r²SCAN+rVV10 predicts that the reaction Sn-O + NH3 → Sn-NH2 + H-O of one molecule with one Sn-O bond in SnO2 glass (at one 2.07 Å bond picked as typical, with the attacked Sn bonded to 5 O, and the leaving O to 3 Sn at angles of 113° and 128° to the bond, with the molecule beside it, before it reacts) (remark: a learned potential made the glass; other bonds change too) has a Bader charge on Sn at the site of attack of 2.55 e, an atoms-in-molecules (AIM) net charge of the leaving oxygen of -1.24 e, a partial charge (Bader) on the molecule's N of -1.45 e and an AIM charge on the hydrogen atom being transferred of 0.52 e.